Simulation summary

LaRu2AsSi (space group I4mm) was studied in DFT (r2SCAN), where its enthalpy of formation equals -0.95 eV/atom. Within GAM, Ti3Mn3O (space group P-31m) (2 + 2 superlattice) (remark: doubtful: it includes the strain energy of another functional's geometry) is found to have an enthalpy of formation of -0.35 eV/atom. Within vdW-DF3-opt1, monoclinic TlLiBr$_{4}$ (space group No. 12) is found to have an enthalpy of formation of -1.11 eV/atom. tetragonal NiPt$_{3}$Fe$_{2}$ (space group No. 123) was studied in r2SCAN+rVV10 (remark: doubtful: it includes the strain energy of another functional's geometry), where its enthalpy of formation equals -0.26 eV/atom. Within rev-vdW-DF2, tetragonal Bi$_{2}$Cd$_{2}$SrBaH$_{2}$ (space group No. 99) (1:1 superlattice) (remark: doubtful: it includes the strain energy of another functional's geometry) is found to have an enthalpy of formation of -0.52 eV/atom. Hf2Ta2WRu (space group P4/mmm) (1 + 1 superlattice) was studied in DFT (PBEsol), where its enthalpy of formation equals -0.26 eV/atom. PtAuAg2 (space group R-3m) (2 + 2 superlattice) was studied in DFT (r2SCAN), where its enthalpy of formation equals -0.06 eV/atom. V4Cr (space group R-3m) was studied in MACE-MPA-0 (machine-learned potential), where its enthalpy of formation equals -0.05 eV/atom. Within DFT (r2SCAN), orthorhombic BiGd$_{4}$SbO$_{4}$ (space group No. 59) (2:2 superlattice) is found to have an enthalpy of formation of -2.87 eV/atom. VCr2 (space group I4/mmm) was studied in DFT (r2SCAN), where its enthalpy of formation equals 0.09 eV/atom. orthorhombic SnRh$_{5}$ (space group No. 65) was studied in DFT (PBEsol), where its enthalpy of formation equals -0.16 eV/atom. Within optPBE-vdW, TiCo2Al2 (space group R3m) (remark: doubtful: it includes the strain energy of another functional's geometry) is found to have an enthalpy of formation of -0.18 eV/atom.